Within DFT (PBEsol), ScCoFeGe2 (space group I-4m2) (-0.75% biaxial strain in the (001) plane) (remark: without LO-TO splitting) is found to have a maximum zone-center phonon frequency (no LO-TO splitting) of 349 1/cm.

tetragonal Cs2MoOF5 (space group I4mm, tetragonal) (-1.2% biaxial strain in the (001) plane) was studied in HSE06 hybrid DFT (remark: without LO-TO splitting), where its maximum zone-center phonon frequency (no LO-TO splitting) equals 988 1/cm.

cubic NiLi7 (space group Fm-3m, cubic) was studied in SevenNet-l3i5 (machine-learned potential) (remark: without LO-TO splitting), where its maximum zone-center phonon frequency (no LO-TO splitting) equals 465 1/cm.

hexagonal CeSH (space group P6_3/mmc, hexagonal) was studied in DFT (PBEsol) (remark: without LO-TO splitting), where its maximum zone-center phonon frequency (no LO-TO splitting) equals 1141 1/cm.

Within DFT-LDA, tetragonal SrCo2In2 (space group I4/mmm, tetragonal) (remark: without LO-TO splitting) is found to have a maximum zone-center phonon frequency (no LO-TO splitting) of 321 1/cm.

TiS2 (space group P42/mnm) was studied in PET-MAD-S 1.6 (machine-learned potential) (remark: without LO-TO splitting), where its maximum zone-center phonon frequency (no LO-TO splitting) equals 400 1/cm.

Within MACE-MPA-0 (machine-learned potential), rhombohedral NaAl2BiO6 (space group R3, rhombohedral) (remark: without LO-TO splitting) is found to have a maximum zone-center phonon frequency (no LO-TO splitting) of 676 1/cm.

Within PBEsol+D3(BJ), Rb2AgAlI6 (space group Fm-3m) (remark: without LO-TO splitting) is found to have a maximum zone-center phonon frequency (no LO-TO splitting) of 251 1/cm.

rhombohedral SmTlSe2 (space group R-3m, rhombohedral) was studied in SevenNet-l3i5 (machine-learned potential) (remark: without LO-TO splitting), where its maximum zone-center phonon frequency (no LO-TO splitting) equals 149 1/cm.

Within SOGGA, HgMg3Se3Te (space group P3m1) (+2.4% biaxial strain in the (11-20) plane) (remark: without LO-TO splitting) is found to have a maximum zone-center phonon frequency (no LO-TO splitting) of 282 1/cm.

hexagonal RbBrF2 (space group P6_3/mmc, hexagonal) was studied in DFT (PBEsol) (remark: without LO-TO splitting), where its maximum zone-center phonon frequency (no LO-TO splitting) equals 507 1/cm.

orthorhombic Ta2O5 (tantalum pentoxide) (space group Pmmn, orthorhombic) (on the lattice of V2O5) was studied in r2SCAN+D3(BJ) (remark: without LO-TO splitting), where its maximum zone-center phonon frequency (no LO-TO splitting) equals 1118 1/cm.